Within DFT-HSE06, AgInSe2 (space group R-3m) is found to have a calculated least direct gap of 0.22 eV and a calculated band gap with spin-orbit coupling of 0.10 eV. As measured, AgInSe2 (chalcopyrite, I-42d) has a band gap of 1.24 eV and a band gap of 1.24 eV (direct).
the orthorhombic ScLaO₃(100) surface was studied in r²SCAN+rVV10, where its semilocal ionisation energy equals 6.28 eV and its semilocal electron affinity equals 1.77 eV.
The (10-14) surface of La2O3 (space group R-3c) was studied in DFT-r2SCAN, where its surface energy equals 0.95 J/m2.
Within r²SCAN+rVV10, CdCa₄O₅ (space group I4/m) is found to have a bulk modulus of 125 GPa.